Nb2NiAl3(10-10) (P63/mmc), film 8.9 angstroms in thickness
functional: SOGGA
remark: doubtful: it includes the strain energy of another functional's geometry
surface energy γ: 2.4 J m⁻²

PdSnS (Pca21), neutral Sn interstitial, vs. pure elements, 24 atoms/cell
functional: r2SCAN+rVV10+SOC
ΔE_f: 4.4 eV

Ta3Si(100) (I-4), film 10.2 angstroms in thickness
functional: TASK
electronic density of states near the Fermi level (within about 0.2 eV): 0.576 states/eV per atom

Zr5NbAu2 (P-4m2)
functional: MACE-MPA-0 (machine-learned potential)
shear modulus (VRH average): 46.15 GPa
Hill Young's modulus E_H: 124.2 GPa
ω_max(Γ) of the simulation cell: 179.3 cm-1
mixing enthalpy with respect to Pm-3n Nb3Au and Pm-3n Zr3Au: 22.56 meV/atom
polycrystalline Poisson's ratio ν (Hill average): 0.346
longitudinal sound speed in the polycrystalline material: 4.482 km/s

Cr4Fe(010) (C2/m), film 8.0 angstroms in thickness
functional: MACE-MPA-0 (machine-learned potential)
surface energy γ: 2.7 J m⁻²

CdH2F4 (Fddd)
functional: DFT-PBEsol
50th-percentile optical transition energy: 13.41 eV

Mg8LaSb6 (R-3)
functional: DFT-r2SCAN
enthalpy of formation: -0.6 eV/atom

Cs2PbF6(11-20) (P-3m1), film 12.8 angstroms in thickness
functional: GAM
electron affinity: 4.2 eV